{"compound": "rhombohedral indium aluminum nitride In2Al3N5", "space_group": "R3m", "method": "GGA-PBEsol", "remark": "doubtful", "orientationally averaged electronic relative permittivity εr,∞": 6.031, "zero-frequency electronic refractive index (directional average)": 2.456}
{"compound": "tetragonal silicon dioxide", "space_group": "I-42d", "method": "r²SCAN", "orientationally averaged electronic relative permittivity εr,∞": 2.151, "zero-frequency electronic refractive index (directional average)": 1.467, "ne − no": 0.003, "experiment": "SiO2 (phase not stated): electronic permittivity 2.37; SiO2 (quartz (amethyst), P3121): size of the birefringence 0.009 (single crystal); SiO2 (quartz, P3121): refractive index 1.55 (rounded)"}
{"compound": "orthorhombic Zr2Ti2PdPt3Si4", "space_group": "Fmm2", "method": "GGA-PBEsol", "remark": "doubtful", "orientationally averaged electronic relative permittivity εr,∞": 17.82, "zero-frequency electronic refractive index (directional average)": 4.221}
{"compound": "orthorhombic magnesium cadmium zinc sulfide MgCdZnS3", "space_group": "Imm2", "method": "r²SCAN", "orientationally averaged electronic relative permittivity εr,∞": 4.823, "zero-frequency electronic refractive index (directional average)": 2.196}
{"compound": "tetragonal SrAgSeCl", "space_group": "P4/nmm", "system": "with the lattice vectors of SrAgTeCl", "method": "r²SCAN", "remark": "doubtful", "orientationally averaged electronic relative permittivity εr,∞": 5.386, "zero-frequency electronic refractive index (directional average)": 2.321}
{"compound": "orthorhombic tin zinc selenide SnZn4Se5", "space_group": "Imm2", "system": "+1% biaxial (001) strain at constant perpendicular cell length", "method": "GGA-PBEsol", "remark": "doubtful", "orientationally averaged electronic relative permittivity εr,∞": 8.611, "zero-frequency electronic refractive index (directional average)": 2.934}
{"compound": "monoclinic Be2Zn2Te3Se", "space_group": "C2", "method": "GGA-PBEsol", "orientationally averaged electronic relative permittivity εr,∞": 7.984, "zero-frequency electronic refractive index (directional average)": 2.825}
{"compound": "tetragonal magnesium beryllium zinc sulfide MgBe2ZnS4", "space_group": "P-42m", "method": "PBEsol+U", "orientationally averaged electronic relative permittivity εr,∞": 5.140, "zero-frequency electronic refractive index (directional average)": 2.267, "ne − no": 0.013}
{"compound": "orthorhombic OsAsSb", "space_group": "Pmn21", "method": "GGA-PBEsol", "remark": "doubtful", "orientationally averaged electronic relative permittivity εr,∞": 21.24, "mean κ_lat (T = 300 K) [W/mK]": 23.50, "orientation-averaged phonon thermal conductivity at 300 K for isotopically pure material [W/mK]": 23.91, "zero-frequency electronic refractive index (directional average)": 4.609}
{"compound": "cubic silver tetracyanoborate", "space_group": "P-43m", "method": "LDA", "orientationally averaged electronic relative permittivity εr,∞": 2.530, "zero-frequency electronic refractive index (directional average)": 1.591, "ne − no": 0.000}
{"compound": "orthorhombic Ba4PCl5", "space_group": "Immm", "method": "N12", "orientationally averaged electronic relative permittivity εr,∞": 3.544, "zero-frequency electronic refractive index (directional average)": 1.883}
{"compound": "monoclinic hafnium tin oxide Hf3SnO8", "space_group": "P2", "method": "GGA-PBEsol", "orientationally averaged electronic relative permittivity εr,∞": 4.743, "zero-frequency electronic refractive index (directional average)": 2.178}
{"compound": "rhombohedral Pb4ZnSSe4", "space_group": "R3m", "method": "GGA-PBEsol", "remark": "doubtful", "orientationally averaged electronic relative permittivity εr,∞": 8.513, "zero-frequency electronic refractive index (directional average)": 2.918}
{"compound": "Cs2K2GaI5", "space_group": "C2", "method": "r²SCAN", "orientationally averaged electronic relative permittivity εr,∞": 3.069, "zero-frequency electronic refractive index (directional average)": 1.752}
{"compound": "monoclinic cesium zinc tin telluride Cs2Zn2SnTe4", "space_group": "C2/m", "method": "GGA-PBEsol", "remark": "doubtful", "orientationally averaged electronic relative permittivity εr,∞": 8.734, "zero-frequency electronic refractive index (directional average)": 2.955}
{"compound": "hexagonal rubidium actinium selenide RbAcSe2", "space_group": "P63/mmc", "method": "EV93", "orientationally averaged electronic relative permittivity εr,∞": 4.438, "zero-frequency electronic refractive index (directional average)": 2.107, "ne − no": -0.211}
{"compound": "orthorhombic Ca2ThTeS3", "space_group": "Amm2", "method": "r2SCAN+D3(BJ)-ATM", "orientationally averaged electronic relative permittivity εr,∞": 5.446, "zero-frequency electronic refractive index (directional average)": 2.334}
{"compound": "monoclinic Mg2Si2PSbAs2", "space_group": "C2", "method": "GGA-PBEsol", "remark": "doubtful", "orientationally averaged electronic relative permittivity εr,∞": 10.98, "zero-frequency electronic refractive index (directional average)": 3.313}
{"compound": "Mg2CdZnS4", "space_group": "P-42m", "method": "r²SCAN", "orientationally averaged electronic relative permittivity εr,∞": 4.540, "zero-frequency electronic refractive index (directional average)": 2.131, "ne − no": -0.028}
{"compound": "tetragonal K2MgGeSe4", "space_group": "I-42m", "system": "(110) in-plane biaxial strain of +3.6%", "method": "r2SCAN+D3(BJ)", "orientationally averaged electronic relative permittivity εr,∞": 4.571, "zero-frequency electronic refractive index (directional average)": 2.138}
{"compound": "monoclinic potassium palladium platinum sulfide K4PdPtS4", "space_group": "Cm", "method": "r2SCAN+D3(BJ)-ATM", "orientationally averaged electronic relative permittivity εr,∞": 4.955, "zero-frequency electronic refractive index (directional average)": 2.226}
{"compound": "monoclinic Mg3Ge2CN6", "space_group": "C2/m", "method": "LDA", "orientationally averaged electronic relative permittivity εr,∞": 5.707, "zero-frequency electronic refractive index (directional average)": 2.389}
{"compound": "HfTi2SiC4", "space_group": "P3m1", "system": "+1.6% biaxial strain in the (0001) plane", "method": "r²SCAN", "remark": "doubtful", "orientationally averaged electronic relative permittivity εr,∞": 14.09, "zero-frequency electronic refractive index (directional average)": 3.753}
{"compound": "rhombohedral Mg3HgS2Se2", "space_group": "R3m", "method": "LDA", "remark": "doubtful", "orientationally averaged electronic relative permittivity εr,∞": 5.785, "zero-frequency electronic refractive index (directional average)": 2.405}
{"compound": "trigonal calcium osmium oxide Ca2OsO6", "space_group": "P-3", "method": "GGA-PBEsol", "remark": "doubtful: two programs disagree under PBEsol", "orientationally averaged electronic relative permittivity εr,∞": 8.429, "zero-frequency electronic refractive index (directional average)": 2.903}
{"compound": "Sb2O2Se", "space_group": "P21/m", "method": "r2SCAN+D4", "orientationally averaged electronic relative permittivity εr,∞": 5.699, "zero-frequency electronic refractive index (directional average)": 2.387}
{"compound": "orthorhombic Cu2CdSiS4", "space_group": "Pmn21", "method": "r2SCAN+D3(BJ)-ATM", "orientationally averaged electronic relative permittivity εr,∞": 6.728, "zero-frequency electronic refractive index (directional average)": 2.594}
{"compound": "tetragonal rubidium calcium fluoride Rb2CaF4", "space_group": "I4/mmm", "method": "AK13", "orientationally averaged electronic relative permittivity εr,∞": 1.896, "zero-frequency electronic refractive index (directional average)": 1.377, "ne − no": 0.011}
{"compound": "orthorhombic LiSiNO", "space_group": "Pmmn", "method": "LDA", "orientationally averaged electronic relative permittivity εr,∞": 4.058, "zero-frequency electronic refractive index (directional average)": 2.014}
{"compound": "Mg2CdHgS2Se2", "space_group": "Pmm2", "system": "+3% biaxial strain in the (010) plane", "method": "GGA-PBEsol", "remark": "doubtful", "orientationally averaged electronic relative permittivity εr,∞": 6.375, "zero-frequency electronic refractive index (directional average)": 2.525}
{"compound": "orthorhombic titanium platinum lead silicide Ti4Pt4Pb3Si", "space_group": "Pmm2", "method": "GGA-PBEsol", "remark": "doubtful", "orientationally averaged electronic relative permittivity εr,∞": 22.33, "mean κ_lat (T = 300 K) [W/mK]": 7.899, "orientation-averaged phonon thermal conductivity at 300 K for isotopically pure material [W/mK]": 7.937, "zero-frequency electronic refractive index (directional average)": 4.726}
{"compound": "rhombohedral K3TaSeTe3", "space_group": "R3m", "method": "N12", "orientationally averaged electronic relative permittivity εr,∞": 4.992, "zero-frequency electronic refractive index (directional average)": 2.234}